Task: estimate the SevenNet-l3i5 (machine-learned potential) result for the YScPd2 (110) surface (Fm-3m, No. 225) (9.5 Å film).
Answer: surface energy per unit area 0.66 J m⁻²

Q: What does r2SCAN+SOC give for the Zr5C4N (010) surface (Immm, No. 71) (9.3 Å film) (remark: doubtful: it includes the strain energy of another functional's geometry)?
A: The surface energy per unit area is 1.69 J m⁻².